DFT results

According to r²SCAN, a free-standing [110] nanowire (d = 0.48 nm) of ditantalum silicide (I4/mcm, no. 140) (10 atoms per repeat, as Ta6Si4, in a competing spin state with moments of up to 0.6 μB that sum to 1.13 μB) (remark: not checked against measurements; magnetic here, unlike the bulk, perhaps spuriously; another spin state competes) has a Sharvin conductance per unit area for current along the wire axis at 300 K of 0.842 ×10¹⁵ S/m².